Calculated properties

bare α-Al2O3(0001), reaction AlCl3(PEt3)* + PEt3(g) → AlCl3(PEt3)2* at a top Al atom (originally bonded to 3 O), 1.37 nm² cell
functional: rev-vdW-DF2//r2SCAN+rVV10
remark: not checked against measurements; a state may be metastable; crowded by its periodic images
reaction energy of the ligand's uptake: -0.43 eV